Simulation summary

Task: estimate the HSE06 result for Br4 Hg1 Li2 (Ama2).
Answer: formation enthalpy -1.24 eV/atom

Task: estimate the SevenNet-0 (machine-learned potential) result for Cd3 Hg3 S2 Se4 (P3m1).
Answer: formation enthalpy -0.40 eV/atom

Task: estimate the r2SCAN+D3(BJ) result for Ba1 Cl6 Pd1 (R-3m).
Answer: formation enthalpy -1.47 eV/atom

Q: What does r2SCAN give for Ir1 Mo1 (Pm-3m)?
A: The formation enthalpy is 0.35 eV/atom.

Q: What does MACE-MPA-0 (machine-learned potential) give for Au2 Pd6 Re1 (C2/m)?
A: The formation enthalpy is 0.07 eV/atom.

Task: estimate the r2SCAN result for I4 In3 Rb1 (Cmmm).
Answer: formation enthalpy -0.92 eV/atom

Task: estimate the r2SCAN result for ThSi2-type YSi2.
Answer: formation enthalpy -0.58 eV/atom

Q: What does r2SCAN give for Ti4Pd2Si3Ge (Amm2)?
A: The formation enthalpy is -0.77 eV/atom.

Q: What does PBEsol give for V5Al4 (I4/mmm)?
A: The formation enthalpy is -0.16 eV/atom.

Q: What does PBEsol give for Ir1 Ni1 Si1 (P4/nmm)?
A: The formation enthalpy is -0.53 eV/atom.

Q: What does r2SCAN+D3(BJ) give for C6H3I2NO3 (P-1)?
A: The formation enthalpy is -0.17 eV/atom.

Task: estimate the MACE-MPA-0 (machine-learned potential) result for Ca3GeSe4 (P4/mmm).
Answer: formation enthalpy -1.57 eV/atom

Task: estimate the PBEsol result for Ag7Pb3 (C2/m).
Answer: formation enthalpy 0.10 eV/atom

Task: estimate the PET-OMat-S (machine-learned potential) result for Hf1 In1 Pd2 (P4/mmm).
Answer: formation enthalpy -0.54 eV/atom

Q: What does MACE-MPA-0 (machine-learned potential) give for Cu2 Ge1 Te4 Zn1 (Ama2)?
A: The formation enthalpy is -0.21 eV/atom.

Task: estimate the rev-vdW-DF2 result for VTe3 (Cmcm).
Answer: formation enthalpy -0.22 eV/atom